Simulation summary

crystalline SiO2 in the α-cristobalite form, (101) face, with 4.9 F atoms/nm², etch step (*O)2SiF2 + Cl(g) → (*O)SiClF2 + *O• (Cl• breaking the Si-O back bond, from the Si side; once the site has reacted with 1 HF), in-plane supercell area: 1.63 nm2 by HSE06-D3(BJ)//r2SCAN+rVV10 with a ωB97M-V cluster correction (remark: r2SCAN+rVV10 missed its lab check on barriers; semilocal DFT tends to lower or remove radicals' barriers) → Ea from the adsorbed state 1.80 eV, backward reaction barrier 0.60 eV, effective barrier, defined as the largest rise from any state to a later state 1.80 eV